[SOGGA] Ba₂LaTaO₆ (space group R3̄, no. 148), Cr on the Ta site (Cr_Ta), on 1 of 4 sublattice sites: cell spin magnetic moment = 0.999 Bohr magnetons, largest on-site spin moment = 1.007 Bohr magnetons
[PBEsol] Bi₃SbO₇ (space group P1̄, no. 2), Cd on the Bi site (Cd_Bi) (6-fold site), on 1 of 12 sublattice sites: cell spin magnetic moment = 0.999 Bohr magnetons, largest on-site spin moment = 0.123 Bohr magnetons
[AM05] BaOsTeO₆ (space group P312, no. 149), neutral Li at an interstitial site (Liᵢ), 27-atom supercell: cell spin magnetic moment = 5 Bohr magnetons, largest on-site spin moment = 0.820 Bohr magnetons
[GAM] Fe2Co3Ge (space group P-3m1), neutral Co-on-Fe antisite, 36-atom cell: cell spin magnetic moment = 62.95 Bohr magnetons, largest on-site spin moment = 3.025 Bohr magnetons
[r2SCAN] stannite Cu2CdSnSe4 (space group I-42m), Cr substituting for Cu, 1 in 10 (remark: doubtful: the moment doesn't fit the electron count, so bands are partly filled on this k-mesh): cell spin magnetic moment = 4.75 Bohr magnetons, largest on-site spin moment = 3.904 Bohr magnetons
[r2SCAN] 2H-VSe₂, neutral native Se interstitial (Seᵢ), 24-atom supercell (remark: doubtful: the moment doesn't fit the electron count, so bands are partly filled on this k-mesh): cell spin magnetic moment = 4.857 Bohr magnetons, largest on-site spin moment = 1.046 Bohr magnetons
[HSE06+D3(BJ)] ZrS₂ (space group P6₃mc, no. 186), Cl on the S site (Cl_S) (site 1 of 2), on 1 of 16 sublattice sites (remark: doubtful): cell spin magnetic moment = 0.500 Bohr magnetons, largest on-site spin moment = 0.062 Bohr magnetons
[LDA] beta-Al₂TiO₅ (space group Cmcm, no. 63), Sn on the Al site (Sn_Al), on 1 of 12 sublattice sites (remark: doubtful): cell spin magnetic moment = 0.000 Bohr magnetons, largest on-site spin moment = 0.000 Bohr magnetons
[LDA] AlSb, Na on the Al site (Na_Al), on 1 of 16 sublattice sites (remark: doubtful: the moment doesn't fit the electron count, so bands are partly filled on this k-mesh): cell spin magnetic moment = 0.889 Bohr magnetons, largest on-site spin moment = 0.064 Bohr magnetons
[r2SCAN+rVV10] NiTeO4 (space group Imma), neutral O vacancy (next to 1 Ni and 2 Te), 24-atom cell (remark: not the ground state): cell spin magnetic moment = 8 Bohr magnetons, largest on-site spin moment = 1.655 Bohr magnetons
[BEEF-vdW] spinel Lu₂MnSe₄, S on the Se site (S_Se), 12.5% S-doped: cell spin magnetic moment = 10 Bohr magnetons, largest on-site spin moment = 4.280 Bohr magnetons
[PBEsol] VPd3 (space group Pm-3m), In substituting for V, 1 in 8 (remark: doubtful): cell spin magnetic moment = 7.14 Bohr magnetons